Ti5Ni3 (P4/mmm, No. 123) / r2SCAN+rVV10 / calculated band gap Eg: 0.00 eV
MgCdS2 (R3m, No. 160), biaxially strained by -0.75% in the (0001) plane / mBEEF / calculated band gap Eg: 2.76 eV
CsKNaH2F (I4mm, No. 107) / hybrid DFT (HSE06) / calculated band gap Eg: 3.03 eV
TaZnAg (P4/nmm, No. 129) / HSE12 / calculated band gap Eg: 0.00 eV
Cu2CrS4 (I-42m, No. 121), at p = 4 GPa / HISS / calculated band gap Eg: 1.42 eV
MgCdSi2Sb4 (I-4, No. 82) / HISS+SOC / calculated band gap Eg: 1.32 eV
TaAu3Zn2 (P4/mmm, No. 123) / HSEsol / calculated band gap Eg: 0.00 eV
Mg3MoO6 (R3, No. 146) / OFR2 / calculated band gap Eg: 2.48 eV